DFT results

We ran r²SCAN on TbPd3Au2 in Cmmm and found that its bulk modulus is 144 GPa.
When In15BTe8S16 in No. 8 is calculated with HSEsol, the D_calc is 4.52 g/cm³ and the E_compound − E_competing phases is 38 meV per atom.